Simulation summary

porous OSG (SiCOH) with CH3/Si = 2/3 (Si27C18O45H54 cell), one NH3 molecule, transition state with closest guest–host pair H···O at 2.36 Å, in one cell's bottleneck centred 2.69 Å from the nearest atom of the glass without the guest; r²SCAN+rVV10 (remark: the glass is a bond-switching model; the top is approximate, as no saddle converged); highest harmonic vibrational wavenumber of the guest in the rigid glass 3570 cm-1; 2nd highest harmonic frequency of the guest (host atoms fixed) 3560 cm-1; 3rd highest harmonic vibrational wavenumber of the guest in the rigid glass 3440 cm-1; ω_harm of the guest (4th highest mode, fixed host) 1660 cm-1; ω_harm of the guest (5th highest mode, fixed host) 1640 cm-1; ω_harm of the guest (6th highest mode, fixed host) 1060 cm-1
antipolar orthorhombic (Pbca) Hf0.5Zr0.5O2 with Sm on 6.25% of the cation sites and compensating vacancies on 1.56% of the O sites, stress-free, one quasi-random Hf15Zr15Sm2O63 cell; DFT (r2SCAN) (remark: not checked against measurements); relative energy with respect to the ferroelectric Pca2_1 phase -8.1 meV per formula unit
elementary step *Si2H6 + *F → *SiH3SiH2 + *HF on the Si-terminated (011) surface of PtSi (b < a < c setting); optB88-vdW//rev-vdW-DF2 (remark: the same calculation in rev-vdW-DF2 missed its lab check; only an estimate, as no saddle converged); activation barrier with respect to the separately adsorbed reactants 1.27 eV
In-Ga-Zn oxide (amorphous, 2:1:2 metal atomic ratio), O vacancy holding two H (charge +1; as two H on metals; the missing O was bonded to 3 In and 1 Zn; nearest metals In at 2.0 Å, Zn at 2.1 Å, In at 2.3 Å, In at 2.5 Å and Zn at 3.6 Å); DFT (r2SCAN) (remark: not checked against measurements; a learned potential made the glass; the structure isn't a minimum in HSE06; this form is never the stable one in HSE06); square root of the second central moment of the full EPR spectrum due to In, Ga and H hyperfine interactions 28.6 mT; rms EPR linewidth ΔB_rms (whole pattern, In, Ga and H hyperfine structure, top-contributing nucleus left out) 17.2 mT; normalized participation ratio of the spin density (~160-atom cell) 0.051